1. amorphous Al2O3 with 7.2 OH per nm², reaction [C6H5S]* + Mo(CO)6 → [C6H5S]Mo(CO)5* + CO at a full inhibitor layer of benzenethiol (bound by PhSH + OH* → C6H5S* + H2O; 2.7 per nm²), less one molecule per cell,, 1.11 nm² cell, gas at 10 Pa: transition-state theory on r2SCAN+rVV10 (remark: not checked against measurements; one patch of a glass that a learned potential made; the slab has a lower form; with estimated vibrations) Arrhenius E$_a$ of the reaction from the adsorbed state at 250 °C 1.06 eV, log10 of the forward prefactor in s⁻¹ at 250 °C, with the adsorbed state as the initial state 13.1, log10 of the rate constant from the adsorbed state in s⁻¹ at 250 °C 2.9, log10(k$_{rev}$/s⁻¹) at 250 °C 6.8, lg of the reactive collision probability at the surface at 250 °C -8.3
2. T-phase (P42/nmc) ZrO$_2$ (001) film with 6 layers of metal ions and vacuum on both sides, top and bottom surfaces each with 2 O swapped for as many NH per 26 Å², Miller indices of the 3.6 × 3.6 × 5.2 Å cell: HSE06 on r2SCAN+rVV10 geometries (remark: not checked against measurements; sensitive to the arrangement of H; the k-mesh can miss a band edge) electron affinity measured from the bulk E$_C$ to the mean of the two surface vacuum levels 1.09 eV
3. clean Ru(0001), reaction AlCl3 → AlCl2* + Cl* (dissociative adsorption), surface cell area 1.01 nm²: r2SCAN+rVV10 QTAIM (Bader) charge of the reacting Al atom at the transition state 2.25 e, QTAIM (Bader) charge of the reacting Cl atom at the transition state -0.67 e
4. tungsten (Im$\bar{3}$m), randomly distributed O interstitials, 3.0 for every 100 atomic sites of the perfect crystal: PBEsol smallest nearest-neighbour separation between oxygen atoms 2.39 Å, minimum O–W nearest-neighbor distance 1.93 Å, smallest nearest-neighbour separation between tungsten atoms 2.54 Å